Simulation summary

## AgLa₅S₈ (I4̄)
DFT (r2SCAN) results
shear modulus: 29 GPa
E: 75 GPa

## LaOSbZn (P4/nmm)
DFT (r2SCAN) results
shear modulus: 27 GPa
E: 72 GPa

## CsPOS2 (Pnna)
r2SCAN+rVV10 results
shear modulus: 10 GPa
E: 25 GPa

## Fe₆LuSn₆ (P6/mmm)
DFT (r2SCAN) results
shear modulus: 65 GPa
E: 161 GPa